Computed values

| Crystal | Space group | Case | Method | Result |
|---|---|---|---|---|
| ZnMgO2 | No. 26 | lanthanum-for-magnesium substitution, alloy with an ordered atomic arrangement | r²SCAN | lanthanum Bader net charge at a total defect charge of +1 2.05 e |
| (10-10) facet of LaCl3 | - | top La atom (originally bonded to 8 Cl) carrying 1 dmpe (dmpe = 1,2-bis(dimethylphosphino)ethane), surface area of 1.96 nm² per cell | r²SCAN+rVV10 | Bader charge on La 2.10 e; total Bader charge of the ligands 0.23 e; Δz(La), outward positive 0.15 Å; d_min(La–surface) 2.90 Å; number of bonds anchoring the lanthanum atom to the surface that remain 8 |